Crystal; Case; Method; Remark; Result
a free-standing (112) film of 8 cation layers cut from tetragonal (P42/nmc) HfO2; indexed on a 3.6 × 3.6 × 5.2 Å cell, with 1 HF taken up on each face per 36 Å² cell; PBEsol on r2SCAN+rVV10 geometries; "not checked against measurements; it may have no barrier to the lower form; only metastable"; "surface energy (mean of both faces, relative to the crystal and free HF at 0 K) 0.42 J/m2; energy relative to the bulk monoclinic (P21/c) phase and free HF at 0 K 255.0 meV per cation; energy change from the bare film (per HF taken up, negative if favorable) -2.906 eV"
unsupported 12-cation-layer ZrO2 (010) slab cleaved from the monoclinic P21/c phase; adsorbate-free; r2SCAN on r2SCAN+rVV10 geometries; not checked against measurements; "surface energy (mean of both faces) 1.41 J/m2; energy relative to the bulk monoclinic (P21/c) phase 196.5 meV per cation; magnitude of the difference between its faces' vacuum levels 0.00 eV"